{"compound": "LaBi3S6", "space_group": "P21/m", "method": "r2SCAN+rVV10", "enthalpy of formation [eV atom⁻¹]": -1.0}
{"compound": "Ir2LaB2", "space_group": "Fddd, orthorhombic", "method": "DFT (r2SCAN)", "calculated band gap [eV]": 0.0}
{"compound": "GaF3", "space_group": "R-3c", "method": "DFT (r2SCAN)", "density [g/cm^3]": 4.57, "decomposition energy ΔEd (compound minus competing phases) [meV atom⁻¹]": -1028, "E_coh [eV atom⁻¹]": 4.27, "experimental value": "density 4.47 g/cm³ (trigonal, heated in F2 at 630 C), cohesive energy 4.35 eV per atom (heats of formation)"}
{"compound": "Zn2As3Br", "space_group": "C2/c, monoclinic", "method": "hybrid DFT (HSE06)", "calculated band gap [eV]": 2.0}
{"compound": "orthorhombic dysprosium chromite", "method": "r2SCAN+U", "enthalpy of formation [eV atom⁻¹]": -3.3}
{"compound": "ZrTe4Se", "space_group": "Cmcm", "method": "r2SCAN+D4", "total magnetic moment per atom [μB/atom]": 0.0}
{"compound": "Tl2PbSiTe4", "space_group": "I-42m", "method": "r2SCAN+rVV10", "enthalpy of formation [eV atom⁻¹]": -0.3}
{"compound": "AlCuMg", "space_group": "Imma, orthorhombic", "method": "DFT-PBEsol", "cell volume per atom [A^3/atom]": 15}